compound & case & functional & remark & short lattice constant of the pseudocubic cell [Å] & intermediate edge length of the pseudocubic cell [Å] & largest pseudocubic lattice parameter [Å] \\
\hline
monoclinic P21/c HfO2 with 6.25% cation-site Ba doping and 3.12% of O sites vacant for charge compensation & Hf30Ba2O62 SQS supercell, one configuration, matched to the polar phase's (001) plane at +2% biaxial strain, own lowest-energy orientation & PBEsol & not checked against measurements & 5.117 & 5.147 & 5.379 \\